DFT results

## gas-phase formation of InH(CH₃)₂ and AlH₂(CH₃) from In(CH₃)₃ and AlH₃ via ligand exchange
ωB97X-D3(BJ) results
In-H distance (new bond in the first product): 1.74 Å
In-H Mayer bond order (new bond in the first product): 0.93
Hirshfeld charge on the In in the first product: 0.55 e
Al-C distance (new bond in the second product): 1.95 Å
Al-C Mayer bond order (new bond in the second product): 1.07
Hirshfeld charge on the Al in the second product: 0.52 e